First-principles data

| Formula | System | Theory | Wiberg bond order, Sn to the alcoholic O of the ligand | Lowest Sn–O(carboxyl) Wiberg bond index | max WBI(Sn–O_carboxyl) | Wiberg index of the tin–water bond |
|---|---|---|---|---|---|---|
| [Sn(C6H4O7)(H2O)]²⁻(aq) | distorted seesaw, singlet, ligand bound by 1 alcohol O and 2 carboxyl O; ligand, in any protonation state: citrate | ωB97M-V/SMD//B3LYP-D4 with no outer waters | 0.57 | 0.34 | 0.42 | 0.16 |